Calculated properties

crystal & symmetry & case & method & remark & defect formation energy [eV] \\
\hline
trigonal ordered In$_{0.5}$Ga$_{0.5}$S$_{0.75}$Se$_{0.25}$ & P3m1 & neutral V$_{\mathrm{In}}$ defect (next to 1 Ga and 3 Se), 32-atom host supercell, chemical potentials taken from the elemental phases & LDA & doubtful: it includes the strain energy of another functional's geometry & 2.73 \\
rhombohedral TiSn$_3$S$_8$ & R$\bar{3}$m & neutral V$_{\mathrm{S}}$ defect (next to 3 Sn), 24-atom host supercell, chemical potentials taken from the elemental phases & PBE & - & 0.72 \\
MgZn5O6 & P3m1 & neutral O interstitial, 36-atom cell, from the pure elements & SevenNet-l3i5 (machine-learned potential) & - & 1.87 \\
trigonal ordered InP$_{0.5}$Sb$_{0.5}$ & P3m1 & neutral P$_{\mathrm{In}}$ defect (next to 1 P and 3 Sb), 36-atom host supercell, chemical potentials taken from the elemental phases & LDA & - & 1.52 \\
hP12-tungsten diboride & - & neutral V$_{\mathrm{B}}$ defect (site 2 of 3), in the boron-rich limit, using a cell of 48 atoms & PET-MAD-S 1.6 (machine-learned potential) & - & -0.80 \\
orthorhombic ZnGeCSe & I2$_1$2$_1$2$_1$ & neutral Cu$_{\mathrm{i}}$ defect, 32-atom host supercell, chemical potentials taken from the elemental phases & PW91 & doubtful: it includes the strain energy of another functional's geometry & 2.13 \\
MgO & Fm-3m & neutral Mg vacancy, 32-atom cell, Mg-rich & PET-OMat-S+D3(BJ) (machine-learned potential) & - & 8.86 \\
monoclinic ordered In$_{0.75}$Al$_{0.25}$P$_{0.75}$As$_{0.25}$ & Pm & neutral V$_{\mathrm{In}}$ defect (site 1 of 3), 32-atom host supercell, chemical potentials taken from the elemental phases & PET-OMat-S (machine-learned potential) & - & 4.02 \\
rhombohedral PtNiTe$_2$ & R3m & neutral Te$_{\mathrm{i}}$ defect, 28-atom host supercell, chemical potentials taken from the elemental phases & PBE+D3(BJ) & - & 0.91 \\
rhombohedral Sr$_5$Al$_9$ & R$\bar{3}$m & neutral V$_{\mathrm{Al}}$ defect (3-fold site), in the strontium-rich limit, using a cell of 28 atoms & PBE & - & 0.86 \\
BaTiTe2H2 & Pmm2 & neutral H vacancy (1-fold site), under +0.75% of biaxial strain in the (100) plane (on the ordered crystal's own axes), 24-atom cell, from the pure elements & LDA & doubtful: it includes the strain energy of another functional's geometry & 0.56 \\
monoclinic YNbO$_4$ (yttrium niobate) & P2/c & neutral Li$_{\mathrm{i}}$ defect, 24-atom host supercell, chemical potentials taken from the elemental phases & PBEsol & - & 0.51 \\
ZnIn2Te4 & I-4 & neutral In vacancy (site 1 of 2), 35-atom cell, from the pure elements & PBEsol & - & 2.83 \\
Cd2SSe & P-4m2 & neutral S-on-Se antisite, 32-atom cell, from the pure elements & PBEsol & doubtful: it includes the strain energy of another functional's geometry & -0.07 \\
orthorhombic Pb$_3$S$_2$Se & Immm & neutral V$_{\mathrm{S}}$ defect, 30-atom host supercell, chemical potentials taken from the elemental phases & PW91 & doubtful: it includes the strain energy of another functional's geometry & 1.89 \\
Mo & Im-3m & neutral Mo interstitial, 32-atom cell, from the pure elements & r²SCAN+D3(BJ)-ATM & doubtful & 8.29 \\
trigonal ordered Sn$_{0.2}$Si$_{0.8}$C & P3m1 & neutral V$_{\mathrm{C}}$ defect (site 4 of 5), 30-atom host supercell, chemical potentials taken from the elemental phases & BLYP & doubtful: it includes the strain energy of another functional's geometry & 4.55 \\
monoclinic CoAg$_2$Cu & Cm & neutral Co$_{\mathrm{Ag}}$ defect (next to 7 Ag, 3 Co and 2 Cu), 24-atom host supercell, chemical potentials taken from the elemental phases & MACE-MPA-0 (machine-learned potential) & - & 0.31 \\
hexagonal NaBi$_3$ & P6$_3$/mmc & neutral Bi$_{\mathrm{Na}}$ defect, in the bismuth-rich limit, using a cell of 24 atoms & PET-OMat-S (machine-learned potential) & doubtful: it relaxed to a cell whose proportions differ from the given one's by over 8% & 1.21 \\
hexagonal TiMoCo$_6$ & P$\bar{6}$m2 & neutral V$_{\mathrm{Co}}$ defect (site 1 of 2), 24-atom host supercell, chemical potentials taken from the elemental phases & r²SCAN+rVV10 & doubtful: it includes the strain energy of another functional's geometry & 0.90 \\
ilmenite-type LiNbO3 & R-3 & neutral H interstitial, 40-atom cell, from the pure elements & PET-OMat-S (machine-learned potential) & - & 0.10 \\
WMoSeTe3 & P3m1 & neutral W-on-Se antisite, 24-atom cell, from the pure elements & PW91 & doubtful: it includes the strain energy of another functional's geometry & 5.21 \\
cubic Laves phase SrIr$_2$ & - & neutral N$_{\mathrm{i}}$ defect, in the strontium-rich limit, using a cell of 24 atoms & r2SCAN & - & 0.16 \\
hexagonal TiMo$_3$N$_4$ & P$\bar{6}$m2 & neutral V$_{\mathrm{Mo}}$ defect (site 2 of 2), 32-atom host supercell, chemical potentials taken from the elemental phases & PBE & - & 0.99 \\